Calculations on La on Hf's site next to Ta on Hf's site in HfZrO4 (space group Pc) (an ordered alloy, in its lowest form at each charge) with r²SCAN (remark: the spin is unsure; not checked against measurements) yield a lowest principal value of the elastic dipole (positive if it expands the crystal) (charge -2, Fermi level at the valence band top) of 11.9 eV, a middle principal value of the elastic dipole (positive if it expands the crystal) (charge -2, Fermi level at the valence band top) of 15.8 eV and a highest principal value of the elastic dipole (positive if it expands the crystal) (charge -2, Fermi level at the valence band top) of 29.4 eV.
Calculations on Ge on Al's site next to Mg on Al's site in wurtzite AlN (space group P63mc) (in its lowest form at each charge) with HSE06 (remark: the pair may not be bound; not checked against measurements) yield a lowest principal value of the elastic dipole (positive if it expands the crystal) (charge -2, Fermi level at the valence band top) of 13.2 eV, a middle principal value of the elastic dipole (positive if it expands the crystal) (charge -2, Fermi level at the valence band top) of 22.5 eV and a highest principal value of the elastic dipole (positive if it expands the crystal) (charge -2, Fermi level at the valence band top) of 23.1 eV.
Calculations on Fe on Ga's site next to Mg on Ga's site in beta-Ga2O3 (space group C2/m) (in its lowest form at each charge) with DD-r2SCAN (remark: the supercell may bias an open shell's anisotropy; not checked against measurements) yield a lowest principal value of the elastic dipole (positive if it expands the crystal) (charge -1, Fermi level at the valence band top) of 5.2 eV, a middle principal value of the elastic dipole (positive if it expands the crystal) (charge -1, Fermi level at the valence band top) of 6.5 eV and a highest principal value of the elastic dipole (positive if it expands the crystal) (charge -1, Fermi level at the valence band top) of 6.8 eV.
With HSE06, we obtain for C on Si's site next to a vacancy of Si in 3C-SiC (space group F-43m) (in its lowest form at each charge) (remark: the spin is unsure; not checked against measurements) a lowest principal value of the elastic dipole (positive if it expands the crystal) (charge -1, Fermi level at the valence band top) of -14.5 eV, a middle principal value of the elastic dipole (positive if it expands the crystal) (charge -1, Fermi level at the valence band top) of -12.4 eV and a highest principal value of the elastic dipole (positive if it expands the crystal) (charge -1, Fermi level at the valence band top) of -6.0 eV.
With HSE06, we obtain for C on O's site next to Lu on Hf's site in monoclinic HfO2 (space group P21/c) (in its lowest form at each charge) (remark: the supercell may bias an open shell's anisotropy; not checked against measurements) a lowest principal value of the elastic dipole (positive if it expands the crystal) (charge 0) of 3.6 eV, a middle principal value of the elastic dipole (positive if it expands the crystal) (charge 0) of 10.2 eV and a highest principal value of the elastic dipole (positive if it expands the crystal) (charge 0) of 17.7 eV.
With DD-r2SCAN, we obtain for the As_Ge–Sb_Ge center in rutile GeO2 (energetically preferred configuration in each charge state) (remark: not checked against measurements) a lowest principal value of the elastic dipole (positive if it expands the crystal) (charge 0) of 24.9 eV, a middle principal value of the elastic dipole (positive if it expands the crystal) (charge 0) of 29.5 eV and a highest principal value of the elastic dipole (positive if it expands the crystal) (charge 0) of 37.7 eV.
With r²SCAN, we obtain for the C_O–Ga_Si center in alpha-quartz SiO2 (space group P3221) (energetically preferred configuration in each charge state) (remark: the pair may not be bound; the supercell may bias an open shell's anisotropy; depends on the cell's size; not checked against measurements) a lowest principal value of the elastic dipole (positive if it expands the crystal) (charge -2, Fermi level at the valence band top) of -13.6 eV, a middle principal value of the elastic dipole (positive if it expands the crystal) (charge -2, Fermi level at the valence band top) of 5.9 eV and a highest principal value of the elastic dipole (positive if it expands the crystal) (charge -2, Fermi level at the valence band top) of 8.0 eV.
Calculations on Be_i in cubic Sc2O3 (ground-state configuration along the migration path) with r²SCAN (remark: not checked against measurements) yield a lowest principal value of the elastic dipole (positive if it expands the crystal) (charge +2, Fermi level at the valence band top) of 7.9 eV, a middle principal value of the elastic dipole (positive if it expands the crystal) (charge +2, Fermi level at the valence band top) of 8.6 eV and a highest principal value of the elastic dipole (positive if it expands the crystal) (charge +2, Fermi level at the valence band top) of 12.1 eV.
Calculations on the Si_Hf–Si_Hf center in hafnon (HfSiO4) (energetically preferred configuration in each charge state) with DD-r2SCAN (remark: the supercell may bias an open shell's anisotropy; not checked against measurements) yield a lowest principal value of the elastic dipole (positive if it expands the crystal) (charge +1, Fermi level at the valence band top) of 7.3 eV, a middle principal value of the elastic dipole (positive if it expands the crystal) (charge +1, Fermi level at the valence band top) of 13.7 eV and a highest principal value of the elastic dipole (positive if it expands the crystal) (charge +1, Fermi level at the valence band top) of 25.2 eV.
With HSE06, we obtain for the Ca_Ga–F_N center in wurtzite GaN (energetically preferred configuration in each charge state) (remark: not checked against measurements) a lowest principal value of the elastic dipole (positive if it expands the crystal) (charge +1, Fermi level at the valence band top) of 12.8 eV, a middle principal value of the elastic dipole (positive if it expands the crystal) (charge +1, Fermi level at the valence band top) of 19.1 eV and a highest principal value of the elastic dipole (positive if it expands the crystal) (charge +1, Fermi level at the valence band top) of 19.9 eV.
With HSE06, we obtain for the Si_Y–Zr_Y center in cubic Y2O3 (space group Ia-3) (energetically preferred configuration in each charge state) (remark: the pair may not be bound; not checked against measurements) a lowest principal value of the elastic dipole (positive if it expands the crystal) (charge +2, Fermi level at the valence band top) of -20.1 eV, a middle principal value of the elastic dipole (positive if it expands the crystal) (charge +2, Fermi level at the valence band top) of -18.0 eV and a highest principal value of the elastic dipole (positive if it expands the crystal) (charge +2, Fermi level at the valence band top) of -13.2 eV.
Calculations on Ir_Ga in CuAu-type In0.5Ga0.5As (ordered alloy, lowest-energy configuration for each charge state) with DD-r2SCAN (remark: not checked against measurements) yield a lowest principal value of the elastic dipole (positive if it expands the crystal) (charge +1, Fermi level at the valence band top) of -4.2 eV, a middle principal value of the elastic dipole (positive if it expands the crystal) (charge +1, Fermi level at the valence band top) of -2.3 eV and a highest principal value of the elastic dipole (positive if it expands the crystal) (charge +1, Fermi level at the valence band top) of 3.7 eV.
Calculations on the Si_In–H_i center in zincblende InP (energetically preferred configuration in each charge state) with r²SCAN yield a lowest principal value of the elastic dipole (positive if it expands the crystal) (charge 0) of -5.9 eV, a middle principal value of the elastic dipole (positive if it expands the crystal) (charge 0) of -5.9 eV and a highest principal value of the elastic dipole (positive if it expands the crystal) (charge 0) of -5.3 eV.
Calculations on Bi on Si's site next to C on Si's site in diamond cubic Si (space group Fd-3m) (in its lowest form at each charge) with HSE06 yield a lowest principal value of the elastic dipole (positive if it expands the crystal) (charge 0) of -7.9 eV, a middle principal value of the elastic dipole (positive if it expands the crystal) (charge 0) of -7.9 eV and a highest principal value of the elastic dipole (positive if it expands the crystal) (charge 0) of 3.8 eV.
With r²SCAN, we obtain for N_i in fluorite CaF2 (ground-state configuration along the migration path) (remark: a rival form or path lies close; the supercell may bias an open shell's anisotropy; not checked against measurements) a lowest principal value of the elastic dipole (positive if it expands the crystal) (charge -1, Fermi level at the valence band top) of 4.1 eV, a middle principal value of the elastic dipole (positive if it expands the crystal) (charge -1, Fermi level at the valence band top) of 8.7 eV and a highest principal value of the elastic dipole (positive if it expands the crystal) (charge -1, Fermi level at the valence band top) of 9.4 eV.
With r²SCAN, we obtain for the C_N–V_N center in Si2N2O (space group Cmc21) (energetically preferred configuration in each charge state) (remark: the pair may not be bound; not checked against measurements) a lowest principal value of the elastic dipole (positive if it expands the crystal) (charge -2, Fermi level at the valence band top) of -8.4 eV, a middle principal value of the elastic dipole (positive if it expands the crystal) (charge -2, Fermi level at the valence band top) of 8.8 eV and a highest principal value of the elastic dipole (positive if it expands the crystal) (charge -2, Fermi level at the valence band top) of 26.3 eV.
Calculations on the Ga_Mg–V_Mg center in B1 MgO (energetically preferred configuration in each charge state) with DD-r2SCAN (remark: not checked against measurements) yield a lowest principal value of the elastic dipole (positive if it expands the crystal) (charge -1, Fermi level at the valence band top) of -0.7 eV, a middle principal value of the elastic dipole (positive if it expands the crystal) (charge -1, Fermi level at the valence band top) of 0.9 eV and a highest principal value of the elastic dipole (positive if it expands the crystal) (charge -1, Fermi level at the valence band top) of 1.1 eV.
Calculations on the Ag_Zn–Li_i center in wurtzite ZnO (space group P63mc) (energetically preferred configuration in each charge state) with DD-r2SCAN (remark: not checked against measurements) yield a lowest principal value of the elastic dipole (positive if it expands the crystal) (charge 0) of 10.3 eV, a middle principal value of the elastic dipole (positive if it expands the crystal) (charge 0) of 11.3 eV and a highest principal value of the elastic dipole (positive if it expands the crystal) (charge 0) of 12.2 eV.
With HSE06, we obtain for a vacancy of Zn next to a vacancy of Zn in ZnTe (space group F-43m) (in its lowest form at each charge) (remark: the pair may not be bound; not checked against measurements) a lowest principal value of the elastic dipole (positive if it expands the crystal) (charge -3, Fermi level at the valence band top) of -10.8 eV, a middle principal value of the elastic dipole (positive if it expands the crystal) (charge -3, Fermi level at the valence band top) of -7.5 eV and a highest principal value of the elastic dipole (positive if it expands the crystal) (charge -3, Fermi level at the valence band top) of -6.6 eV.
Calculations on the F_O–Hf_La center in A-type La2O3 (energetically preferred configuration in each charge state) with DD-r2SCAN (remark: the supercell may bias an open shell's anisotropy; unreliable, as a carrier is only weakly bound; not checked against measurements) yield a lowest principal value of the elastic dipole (positive if it expands the crystal) (charge +1, Fermi level at the valence band top) of -6.6 eV, a middle principal value of the elastic dipole (positive if it expands the crystal) (charge +1, Fermi level at the valence band top) of -1.2 eV and a highest principal value of the elastic dipole (positive if it expands the crystal) (charge +1, Fermi level at the valence band top) of -0.3 eV.
Calculations on Hf on Al's site next to a vacancy of Al in theta-Al2O3 (space group C2/m) (in its lowest form at each charge) with DD-r2SCAN (remark: not checked against measurements) yield a lowest principal value of the elastic dipole (positive if it expands the crystal) (charge -2, Fermi level at the valence band top) of -20.4 eV, a middle principal value of the elastic dipole (positive if it expands the crystal) (charge -2, Fermi level at the valence band top) of 15.5 eV and a highest principal value of the elastic dipole (positive if it expands the crystal) (charge -2, Fermi level at the valence band top) of 21.6 eV.
With DD-r2SCAN, we obtain for the Ga_As–Mg_Ga center in zincblende GaAs (space group F-43m) (energetically preferred configuration in each charge state) a lowest principal value of the elastic dipole (positive if it expands the crystal) (charge -1, Fermi level at the valence band top) of -2.1 eV, a middle principal value of the elastic dipole (positive if it expands the crystal) (charge -1, Fermi level at the valence band top) of 9.0 eV and a highest principal value of the elastic dipole (positive if it expands the crystal) (charge -1, Fermi level at the valence band top) of 9.0 eV.
With HSE06, we obtain for F on O's site next to a vacancy of Si in ZrSiO4 (space group I41/amd) (in its lowest form at each charge) (remark: not checked against measurements) a lowest principal value of the elastic dipole (positive if it expands the crystal) (charge -3, Fermi level at the valence band top) of 11.5 eV, a middle principal value of the elastic dipole (positive if it expands the crystal) (charge -3, Fermi level at the valence band top) of 13.7 eV and a highest principal value of the elastic dipole (positive if it expands the crystal) (charge -3, Fermi level at the valence band top) of 21.4 eV.
With HSE06, we obtain for the Be_B–V_N center in BN (space group F-43m) (energetically preferred configuration in each charge state) (remark: not checked against measurements) a lowest principal value of the elastic dipole (positive if it expands the crystal) (charge +2, Fermi level at the valence band top) of 7.8 eV, a middle principal value of the elastic dipole (positive if it expands the crystal) (charge +2, Fermi level at the valence band top) of 19.2 eV and a highest principal value of the elastic dipole (positive if it expands the crystal) (charge +2, Fermi level at the valence band top) of 19.2 eV.
Calculations on the F_O–Y_Ti center in anatase TiO2 (energetically preferred configuration in each charge state) with r²SCAN (remark: not checked against measurements) yield a lowest principal value of the elastic dipole (positive if it expands the crystal) (charge 0) of 16.9 eV, a middle principal value of the elastic dipole (positive if it expands the crystal) (charge 0) of 19.0 eV and a highest principal value of the elastic dipole (positive if it expands the crystal) (charge 0) of 25.5 eV.
Calculations on the N_Ge–V_Ge center in diamond-cubic Ge (space group Fd-3m) (energetically preferred configuration in each charge state) with HSE06 yield a lowest principal value of the elastic dipole (positive if it expands the crystal) (charge -2, Fermi level at the valence band top) of -25.3 eV, a middle principal value of the elastic dipole (positive if it expands the crystal) (charge -2, Fermi level at the valence band top) of -16.7 eV and a highest principal value of the elastic dipole (positive if it expands the crystal) (charge -2, Fermi level at the valence band top) of -4.3 eV.
Calculations on Pd on Ga's site in zinc-blende GaP (space group F-43m) (in its lowest form at each charge) with HSE06 (remark: not checked against measurements) yield a lowest principal value of the elastic dipole (positive if it expands the crystal) (charge -2, Fermi level at the valence band top) of -5.1 eV, a middle principal value of the elastic dipole (positive if it expands the crystal) (charge -2, Fermi level at the valence band top) of 2.1 eV and a highest principal value of the elastic dipole (positive if it expands the crystal) (charge -2, Fermi level at the valence band top) of 2.1 eV.
With RPBE, we obtain for Sn on Ta's site next to a vacancy of Ta in θ-TaN (space group P-6m2) (in the lowest form on its migration path) (remark: a rival form or path lies close; not checked against measurements) a lowest principal value of the elastic dipole (positive if it expands the crystal) of -5.8 eV, a middle principal value of the elastic dipole (positive if it expands the crystal) of 9.2 eV and a highest principal value of the elastic dipole (positive if it expands the crystal) of 9.2 eV.
With r²SCAN, we obtain for As_Se in sphalerite ZnSe (energetically preferred configuration in each charge state) (remark: the spin is unsure; not checked against measurements) a lowest principal value of the elastic dipole (positive if it expands the crystal) (charge +1, Fermi level at the valence band top) of 2.0 eV, a middle principal value of the elastic dipole (positive if it expands the crystal) (charge +1, Fermi level at the valence band top) of 9.0 eV and a highest principal value of the elastic dipole (positive if it expands the crystal) (charge +1, Fermi level at the valence band top) of 11.0 eV.
Calculations on the Ti_Ni–V_Ni center in fcc Ni (ground-state configuration along the migration path) with RPBE (remark: this method missed its lab check) yield a lowest principal value of the elastic dipole (positive if it expands the crystal) of -2.4 eV, a middle principal value of the elastic dipole (positive if it expands the crystal) of -0.2 eV and a highest principal value of the elastic dipole (positive if it expands the crystal) of 0.7 eV.
Calculations on Ge_i in sphalerite (ZnS) (ground-state configuration along the migration path) with PBEsol (remark: a rival form or path lies close; not checked against measurements) yield a lowest principal value of the elastic dipole (positive if it expands the crystal) (charge 0) of 12.8 eV, a middle principal value of the elastic dipole (positive if it expands the crystal) (charge 0) of 12.8 eV and a highest principal value of the elastic dipole (positive if it expands the crystal) (charge 0) of 18.5 eV.